Computed values

- FeCoNiB3 in Pm, neutral Co-on-Fe antisite (site 1 of 2), 48-atom cell: r2SCAN (remark: doubtful: the cells may be in different spin or electronic states, so their differences needn't come from the stated change) near-E_F spin polarization 0.20 %, total spin moment per cell 7.468 μB